Calculated properties

DFT-PBEsol predicts that Cl GB diffusion, Σ5 (001) twist boundary in fcc Cu (remark: the same calculation in r2SCAN missed its lab check) has a migration barrier of the pair of substitutional Cl and a vacancy on Cu sites (along [310]) of 0.87 eV and a migration barrier of the pair of substitutional Cl and a vacancy on Cu sites (along [-130]) of 0.87 eV.